Computed values

At the GGA-PBEsol level, a (110)-oriented α-caesium chloride surface (5.8 Å slab) shows a mean distance to the nearest neighbour of 3.420 Å, a distance between the film's outermost nuclei of 2.780 Å and a shortest distance between two atoms of 3.420 Å.
At the LDA level, orthorhombic As3 Ga2 In1 in Imm2 shows a lattice constant a of 4.067 Å, a lattice constant b of 12.21 Å, a lattice constant c of 5.765 Å, a density of 5.559 g/cm³, a mean distance to the nearest neighbour of 2.461 Å and a shortest distance between two atoms of 2.437 Å.
According to PW91, a (010)-oriented orthorhombic Mo5 Ta1 surface in Cmmm (6.7 Å slab) (remark: doubtful) has a density of states within about 0.2 eV of the Fermi level of 1.094 states/eV per atom.
At the LAK level, rhombohedral Fe6 Ge2 Li1 Si2 in R3m shows a net moment of 1.28 μB per atom.